Computed values

DFT-LDA run on ordered Mg0.5Zn0.5O (P4/nmm, #129), (100) facet, 9.0 Å thick film finished: valence band maximum below the vacuum level = 5.05 eV
WC run on ordered RbCl0.2I0.8 (Immm, #71), (001) facet, 12.7 Å thick film finished: valence band maximum below the vacuum level = 4.55 eV
HSE run on quartz-type germanium dioxide, (10-11) facet, 13.8 Å thick film finished: valence band maximum below the vacuum level = 8.68 eV
rev-vdW-DF2 run on MgBi2Te4 (R-3m, #166), 2D sheet, 2-layer stack finished: valence band maximum below the vacuum level = 5.15 eV
HSE12s run on CaCuO2 (Cmcm, #63), (001) facet, 7.7 Å thick film (remark: doubtful: this k-mesh is coarse for a metal) finished: valence band maximum below the vacuum level = 4.75 eV
r2SCAN+rVV10 run on rhombohedral BaBiO3 (R-3), (11-20) surface, 12.4 Å film finished: valence band maximum below the vacuum level = 5.00 eV
r2SCAN+D3(BJ)-ATM run on ScIn4N5 (Cm), (010) surface, 7.0 Å film finished: valence band maximum below the vacuum level = 4.92 eV
HISS run on MgPb3S3Se (Cm, #8), (010) facet, 10.2 Å thick film finished: valence band maximum below the vacuum level = 5.26 eV
GGA-PBEsol run on MgGaNO (Pca21, #29), (100) facet, 5.6 Å thick film finished: valence band maximum below the vacuum level = 5.13 eV
HSE run on Sr2Rh, (111) film, about 8 Å thick, with Na for the outermost Sr (remark: doubtful: the k-mesh, or the interpolation on it, may be too coarse) finished: valence band maximum below the vacuum level = 3.13 eV
r²SCAN run on In2AlAs3 (P63mc, #186), (10-10) facet, 10.9 Å thick film finished: valence band maximum below the vacuum level = 5.13 eV
GGA-PBEsol run on Cd2HgTe3, (100) film, about 14 Å thick ({11-20} on the underlying hexagonal axes), with Se for the outermost Te finished: valence band maximum below the vacuum level = 5.36 eV
HSE run on lead hafnate (C2/m, #12), (110) facet, 14.9 Å thick film finished: valence band maximum below the vacuum level = 5.49 eV
HSE run on Cd2Hg2STe3 (Cm, #8), (010) facet, 6.7 Å thick film finished: valence band maximum below the vacuum level = 5.69 eV
HSE run on ZrBrCl, Se-on-Cl substitution in a sheet, 25% Se-doped (remark: doubtful) finished: valence band maximum below the vacuum level = 4.99 eV
HISS run on FeSeS (P21/c, #14), (010) facet, 5.5 Å thick film (remark: doubtful: the k-points may have missed a band edge, or a crossing of bands) finished: valence band maximum below the vacuum level = 6.20 eV
BEEF-vdW run on germanium ditelluride, film with its surfaces parallel to the (001) planes, approx. thickness 12 Å, Se instead of the outermost Te finished: valence band maximum below the vacuum level = 5.43 eV
DFT-LDA run on Sc2Sb2Se3Te3 (Cm, #8), 2D sheet, 1L (remark: doubtful) finished: valence band maximum below the vacuum level = 5.12 eV
r²SCAN run on Ga2BN3 (Imm2, #44), (100) facet, 7.4 Å thick film finished: valence band maximum below the vacuum level = 5.53 eV
DFT-LDA run on CsK2At3 (P-3m1), (10-10) surface, 4.5 Å film finished: valence band maximum below the vacuum level = 5.13 eV
GGA-PBEsol run on Ba2PdPH (P21/m), (010) surface, 6.6 Å film finished: valence band maximum below the vacuum level = 2.66 eV
TASK run on KCdAs (P4/nmm, #129), (100) facet, 11.3 Å thick film finished: valence band maximum below the vacuum level = 3.13 eV
vdW-DF-cx run on aluminum monotelluride (C2/m, #12), 2D sheet, 1L finished: valence band maximum below the vacuum level = 4.94 eV
HSE03 run on In5PAs2Sb2 (I-4m2, #119), (100) facet, 6.6 Å thick film finished: valence band maximum below the vacuum level = 4.83 eV
BLYP run on KCO2H (Cmcm, #63), (010) facet, 10.2 Å thick film finished: valence band maximum below the vacuum level = 6.08 eV
PBEsol+D3(BJ) run on Li4CaSb2 (R-3m, #166), (10-11) facet, 7.9 Å thick film finished: valence band maximum below the vacuum level = 2.61 eV
SCAN run on Sn2Te5 (C2/m), (100) surface, 17.5 Å film finished: valence band maximum below the vacuum level = 4.76 eV
r²SCAN run on CsPbTlCl6 (P312, #149), (11-20) facet, 14.4 Å thick film finished: valence band maximum below the vacuum level = 7.14 eV
HISS run on Mg2ZnN2 (C2/m), (100) surface, 9.3 Å film finished: valence band maximum below the vacuum level = 5.49 eV
r2SCAN+rVV10 run on LiPoO2Br (P21/m, #11), (010) facet, 4.1 Å thick film finished: valence band maximum below the vacuum level = 6.94 eV
DFT-LDA run on HgZnTe2 (Pmn21), (100) surface, 4.4 Å film finished: valence band maximum below the vacuum level = 5.40 eV
HSE run on HgGeSe (Pmn21), (100) surface, 11.6 Å film finished: valence band maximum below the vacuum level = 4.75 eV